Computed values

formula & space group & functional & wavelength (dip in reflectance) [nm] & reflectance (dip in reflectance) [%] \\
\hline
Sr$_{2}$NiGa$_{3}$Ge$_{4}$ & P$\bar{4}$m2 & r2SCAN meta-GGA & 440 & 47 \\